First-principles data

Ti2Hf3C3N2 in R3m, neutral H interstitial, 40-atom cell by r2SCAN → largest displacement of a host atom 0.149 Å
PtNi3 in Cmmm, #65, Ni(Pt)^× defect, cell size N_atoms = 32 by PBEsol → DOS within ~0.4 eV of E_F 1.506 states/eV per atom, spin polarization near the Fermi level -55.98 %, total magnetization of the cell 19.47 μ_B, largest single-site spin moment (m_max) 0.739 μ_B
Pd2BiTe3 in P-3m1, #164, As(Bi) defect, 1-in-6 replacement by SOGGA → DOS within ~0.4 eV of E_F 0.458 states/eV per atom
Fr3K2AgP2 in R-3m, #166 by r2SCAN → cell volume per atom 36.6 Å^3/atom